DFT results

a parallel bilayer of CdCl2 on GaSe midway between AbbA BcA and AbbA CaB stacking (sites lettered from the bottom, anions in capitals, strained to a common lattice) was studied in optB86b-vdW (remark: not checked against measurements), where its ΔV (top vacuum − bottom vacuum) equals 39.7 mV.
an antiparallel, AbC CbA-stacked bilayer with MgCl₂ over PtSe₂ (bottom-up stacking notation, uppercase anions, strained into a commensurate 1×1 cell) was studied in optB86b-vdW (remark: not checked against measurements), where its ΔV (top vacuum − bottom vacuum) equals 115.6 mV.